Computed values

compound & space group & case & theory & electron affinity χ [eV] \\
\hline
wurtzite boron phosphide (11$\bar{2}$0) surface & - & 9.5 Å film & r2SCAN & 4.29 \\
Na$_{2}$ZnHfO$_{4}$ (010) surface & C2/m & 7.8 Å film & r2SCAN & 2.17 \\
Al$_{3}$NPSb (010) surface & Cm & 7.3 Å film & r2SCAN+D3(BJ) & 3.77 \\
MgFeF4 & Cmmm & (100) surface, 10.0 Å film & HSEsol & 3.75 \\